r²SCAN run on GaAgLa₂S₅ [Cmc2₁, orthorhombic] finished: distance to the next valence band = 0.00 eV
r²SCAN+rVV10 run on HfP₂S₈ [P4̄n2, tetragonal] finished: distance to the next valence band = 0.00 eV
r²SCAN run on Y₂CN₃I [Cmmm, orthorhombic] finished: distance to the next valence band = 0.48 eV
r²SCAN+rVV10 run on SrCa2ZnSe4 [Cmcm] finished: distance to the next valence band = 0.10 eV
r²SCAN+rVV10 run on RbCs₂BAs₂ [C2/c, monoclinic] finished: distance to the next valence band = 0.00 eV
r²SCAN run on Sr5Ge2N6 [C2/c] finished: distance to the next valence band = 0.00 eV
r²SCAN+rVV10 run on C₂₈H₂₄N₆ [P1̄, triclinic] finished: distance to the next valence band = 0.00 eV
r²SCAN run on LaBO3 [Cmcm] finished: distance to the next valence band = 0.09 eV